Simulation summary

We ran ωB97X-D3(BJ) on the transition state of the gas-phase ligand exchange GeH4 + Al(N(CH3)2)3 → GeH3N(CH3)2 + AlH(N(CH3)2)2 (along the singlet reaction coordinate) and found that its bond-forming Al···H distance is 1.76 Å and its forming-bond Al-H Mayer BO is 0.46.